| formula | symmetry | functional | ΔEf [eV atom⁻¹] |
|---|---|---|---|
| Cs₃SeS₄ | P1̄, #2 | r2SCAN+rVV10 | -0.9 |
| Pt3GeBi5 | P31m | r2SCAN+rVV10 | -0.2 |
| ZrBeTe | P3̄m1, #164 | r2SCAN+rVV10 | -0.5 |
| Sn₈PbZn₁₅Si₈P₃₂ | P4̄, #81 | r2SCANh | -0.3 |